Relaxed structures from a DFT study of In on Hf's site next to interstitial Li in HfO2 (P21/c)

They can include metastable forms and reference structures, such as a clean host or a free molecule. Learned potentials proposed many of the starting structures, and made any amorphous part.

A periodic cell (Hf47InLiO96), relaxed in HSEsol:
145
Lattice="-4.2175 10.3054 -5.1754 4.2175 10.3054 5.1754 11.0328 -5.1527 -5.1754" pbc="T T T"
Hf 7.7 7.541 -8.842
O 6.132 6.393 -7.861
O 6.629 3.898 -7.657
O 6.599 9.057 -7.649
O 8.44 1.712 -6.95
O 3.315 6.889 -6.932
O 8.42 6.895 -6.942
Hf 5.074 2.777 -6.681
Hf 5.057 7.928 -6.685
Hf -0.05 7.954 -6.664
Hf 7.27 5.369 -6.252
Hf 7.303 0.187 -6.238
Hf 2.181 5.348 -6.241
Hf 2.179 10.525 -6.241
Hf 7.266 10.521 -6.248
O 3.917 4.312 -5.998
O 8.991 4.311 -5.993
O -1.193 9.483 -5.991
O 3.906 9.464 -6.013
O 8.985 9.463 -5.988
O 8.986 -0.912 -5.929
O 10.738 -3.781 -5.253
O 5.721 1.315 -5.277
O 10.786 1.336 -5.272
O 0.631 6.496 -5.275
O 5.702 6.48 -5.28
O 10.789 6.486 -5.268
O 0.616 11.641 -5.273
O 5.703 11.632 -5.279
O 10.786 11.641 -5.275
O 6.198 3.816 -5.074
O 1.092 8.986 -5.065
O 6.188 8.972 -5.073
Li 8.89 -2.805 -5.033
O 7.986 5.991 -4.357
O 2.899 11.136 -4.353
O 7.989 11.148 -4.356
O -2.191 11.163 -4.364
O 8.002 0.831 -4.346
O 2.902 5.979 -4.348
Hf 9.746 -0.206 -4.099
Hf 4.641 4.939 -4.101
Hf 9.715 4.938 -4.099
Hf -0.463 10.102 -4.092
Hf 4.633 10.09 -4.105
Hf 9.717 10.094 -4.095
Hf 9.729 15.217 -4.085
Hf 6.837 2.357 -3.663
Hf 11.925 2.365 -3.664
Hf 1.75 7.519 -3.66
Hf 6.835 7.516 -3.662
Hf 11.918 7.522 -3.657
Hf 1.74 12.667 -3.661
Hf 6.829 12.667 -3.664
Hf 11.92 12.66 -3.662
O 8.56 -1.801 -3.452
O 3.515 3.393 -3.427
O 8.562 3.412 -3.407
O -1.617 8.584 -3.399
O 3.481 8.564 -3.417
O 8.558 8.57 -3.401
O -1.599 13.731 -3.399
O 3.481 13.693 -3.425
O 8.552 13.727 -3.397
O 5.279 1.238 -2.687
O 10.366 1.255 -2.684
O 0.179 6.417 -2.69
O 5.274 6.4 -2.691
O 10.337 6.393 -2.683
O 5.274 11.548 -2.699
O 0.18 11.554 -2.684
O 10.362 11.552 -2.688
O 5.231 16.685 -2.663
O 0.781 3.963 -2.569
O 5.749 -1.255 -2.467
O 5.772 3.906 -2.485
O 10.845 3.906 -2.488
O 0.677 9.066 -2.483
O 5.761 9.057 -2.49
O 10.841 9.057 -2.481
O 0.683 14.208 -2.484
O 5.764 14.207 -2.498
O 2.478 1.749 -1.773
O 7.556 1.737 -1.763
O 12.647 1.731 -1.771
O 2.473 6.9 -1.771
O 7.556 6.89 -1.765
O 2.465 12.05 -1.76
O 7.56 12.038 -1.77
O 2.455 17.217 -1.762
In -0.771 2.802 -1.703
O 12.594 6.911 -1.729
Hf 4.203 2.794 -1.512
Hf 9.284 2.788 -1.514
Hf -0.877 7.944 -1.512
Hf 4.2 7.94 -1.516
Hf 9.285 7.937 -1.509
Hf -0.884 13.1 -1.507
Hf 4.198 13.094 -1.52
Hf 1.302 0.238 -1.074
Hf 1.319 5.365 -1.077
Hf 6.398 5.366 -1.076
Hf 11.47 5.361 -1.083
Hf 1.316 10.521 -1.067
Hf 6.402 10.514 -1.086
Hf 1.315 15.673 -1.081
O 3.073 14.665 -0.876
O 3.063 4.327 -0.829
O 8.128 4.314 -0.822
O 13.198 4.306 -0.8
O 3.045 9.468 -0.826
O 8.132 9.462 -0.821
O 4.844 6.487 -0.104
O 9.907 6.472 -0.075
O 4.85 11.633 -0.122
O 5.334 3.824 0.104
O 10.41 3.819 0.101
O 0.246 8.98 0.103
O 5.333 8.976 0.099
O 10.409 8.956 0.119
O 0.238 14.136 0.102
O 5.336 14.123 0.068
O 0.242 19.293 0.11
O 0.317 3.888 0.152
O 2.065 6.021 0.809
O 7.115 5.983 0.829
O 12.215 6.041 0.818
O 2.041 11.139 0.834
O 7.138 11.139 0.804
O 2.052 16.321 0.796
Hf 3.784 15.269 1.042
Hf 3.771 4.944 1.073
Hf 8.834 4.921 1.075
Hf 3.773 10.085 1.068
Hf 8.85 10.095 1.069
Hf 5.965 7.519 1.513
Hf 5.998 12.673 1.482
Hf 10.939 7.509 1.577
O 2.596 13.754 1.64
O 2.611 8.578 1.778
O 7.703 8.563 1.77
O 4.473 11.513 2.441
O 4.407 6.398 2.486
O 4.896 9.051 2.698
Hf 3.334 7.947 3.666
